Q: What does r²SCAN give for a dilute Cu solute in Ti4SiN2 [Cmcm]?
A: The ΔH_sol(Cu) is 0.11 eV, the enthalpy of dissolution per Cu atom at saturation is 0.12 eV, the relaxation volume of the Cu solute is -0.3 Å^3 and the ΔH_sol(saturation) − ΔH_sol(elemental reference) is 0.01 eV.

Q: What does rev-vdW-DF2 give for Hf2 Te3 [P-4m2, tetragonal]?
A: The formation energy is -0.61 eV/atom.

Task: estimate the DD-r2SCANH with spin-orbit coupling result for Ag2 Be1 O4 Sn1 [I-4, tetragonal].
Answer: calculated band-gap energy 1.81 eV

Q: What does r²SCAN give for Al4 Au5 Ir9 Mn8 [Cmmm, orthorhombic]?
A: The magnetization M is 0.00 μ_B/atom.

Q: What does r²SCAN give for a (211)-oriented surface of ordered Sn0.1Ge0.4Si0.5 [I-4, tetragonal] (remark: may be polar)?
A: The surface energy γ is 1.29 J/m2.

Task: estimate the DD-RSH-CAM with spin-orbit coupling result for F3 Sn1 Tl1 [R3c, rhombohedral].
Answer: calculated band-gap energy 5.26 eV

Q: What does the study of adsorption in HSE06+D4 (starting from r2SCAN+rVV10's structures) give for a (001)-oriented surface of Cs1 Rb2 S1 Se3 V1 [Pnma, orthorhombic] (slab: large)?
A: The ΔE_H* (HSE06+D4) is -0.13 eV.

Q: What does r2SCAN+rVV10 give for V_Te^{0} in As2 Ba4 Te1 [I-42d, tetragonal]?
A: The change in net magnetic moment per vacancy is 0.00 μB.

Task: estimate the r²SCAN result for Ba1 La3 Zn4 [Im-3m, cubic].
Answer: magnetization M 0.00 μ_B/atom

Q: What does r2SCAN+rVV10 give for Be1 Cu2 Si1 Te4 [Pmn2_1, orthorhombic]?
A: The K_0 is 62 GPa.

Q: What does the study of a defect (r2SCAN, against HSE06's band edges, with one trapped carrier's self-interaction removed) give for K_Ba in Ba3 O5 Ti1 [P4/ncc, tetragonal]?
A: The defect formation energy at mid-gap under the most favorable growth conditions is -0.78 eV.

Q: What does r²SCAN give for the (0001) surface of Ca2AlNbO6 [R3]?
A: The surface energy γ is 1.02 J/m2.